Simulation summary

Calculations on an O atom (neighbours Zn at 1.90 Å (which has 4 O), Zn at 1.98 Å (4 O), Zn at 2.00 Å (4 O), Ga at 2.11 Å (5 O)) in amorphous In-Ga-Zn-O (In:Ga:Zn = 2:1:3) (undefected host, quenched structure no. 3, broadening width 1 eV, energies corrected to reproduce the experimental peak in ZnO) with r²SCAN with a full core hole (remark: such values missed their lab check; a learned potential made the glass) yield an onset of the O K-edge absorption (where the cross-section reaches 0.25 Mb) of 532.00 eV, a centroid of the O K-edge absorption (over 528 to 548 eV) of 538.78 eV, a peak energy of the O K-edge absorption (1st of 3 peaks) of 534.6 eV, a peak energy of the O K-edge absorption (2nd of 3 peaks) of 538.0 eV and a peak energy of the O K-edge absorption (3rd of 3 peaks) of 544.0 eV.
With rev-vdW-DF2, we obtain for HI* → H* + I* on CO-precovered Ru(0001) (9.8 CO/nm²) (cell cross-section 1.02 nm^2) (remark: not checked against measurements) a reaction energy (each species adsorbed separately) of -1.69 eV.